1. zincblende GaAs (F4̄3m), fluorine atom occupying an arsenic lattice site (FAs), charge +1, spin 1/2, about Cs symmetry: DD-PBE0 on HSE06 geometries (remark: this charge is never the stable one) total net spin on arsenic atoms 0.30 electrons, total net spin on fluorine atoms 0.08 electrons, total net spin on gallium atoms 0.62 electrons
2. α-Al₂O₃, vacancy on the oxygen sublattice paired with the hydrogen interstitial (V_{O}–Hᵢ), charge -3, C1 symmetry, local vibrational mode: the 2nd highest of 3: DFT (r2SCAN) fractional contribution of the defect's hydrogen atom to the kinetic energy of the mode 0.96, angle between the c axis and the displacement of the defect H atom 34 degrees
3. 2H-AlN, germanium atom occupying an aluminum lattice site paired with a vacancy on the nitrogen sublattice (GeAl–VN), charge +2, atom: Ge with 3 N at 1.92 to 1.93 Å, part of the defect: HSE06 ΔSCF on r2SCAN geometries (remark: such values missed their lab check) Ge 2p core-level binding energy shift relative to substitutional Ge on the Al site in charge state +1 -0.20 eV
4. V_N near the SiO₂/GaN interface on the polar faces of GaN, 3.9 Å into the GaN from interface 1, the Ga face, (0001), of GaN against SiO2, at a site bonded to 4 Ga: HISS (remark: one site in one model; a metastable level in HSE06; not converged with the cell's size; the same calculation in HSE06 missed its lab check) +3/+2 CTL relative to the GaN VBM 0.94 eV